First-principles data

Formula, System, Theory, Remark, Result
SiO2 on the polar faces of 4H-SiC, mean line of the regular Si atoms inside the amorphous SiO2 in a stack, r2SCAN ΔSCF on HSE06 geometries, one small model of the interface; includes this model's interface dipole, "Si 2p binding energy relative to the 4H-SiC valence band maximum, calibrated to one measured line 102.15 eV"
HfO2/SiO2 on a (110)-oriented silicon substrate, mean line of the regular Si atoms inside the amorphous SiO2 on the channel's upper face in a stack, r2SCAN ΔSCF on HSE06 geometries, one small model of the interface; includes this model's interface dipole, Si 2p core-level binding energy referenced to the VBM of silicon and calibrated against one experimental peak 102.73 eV